ScNi2B2C [I4/mmm] / SevenNet-0 (machine-learned potential) / volume: 10 Å³/atom
Ta10Ge7 [P-31m], (10-10) surface, 13.4 Å film / r²SCAN-L (remark: doubtful: it includes the strain energy of another functional's geometry) / surface energy γ: 1.7 J m-2